Task: estimate the WC result for Nb₃Ag₂S₆Te (space group Amm2).
Answer: mean density of states in a window of roughly ±0.4 eV centred on E_F 0.389 states/eV per atom

Task: estimate the r2SCAN result for ordered BaTi₀.₅Zr₀.₅O₃ (space group P4/mmm) (uniaxial strain ∥ [100]: +1%).
Answer: electron effective mass 0.68 m₀